Calculations on Y$_4$HfTiIr$_2$Si$_4$ (space group I-42m) with SOGGA (remark: doubtful: it includes the strain energy of another functional's geometry) yield a ΔE$_{mix}$ vs. P-4m2 Y$_2$TiIrSi$_2$ and P-4m2 Y$_2$HfIrSi$_2$ of 7.927 meV atom⁻¹.